At the PBE level, 4H-SiC (initial space group P63mc) (remark: doubtful: it includes the strain energy of another functional's geometry) shows an energy relative to the R3m structure of -749.4 meV/atom.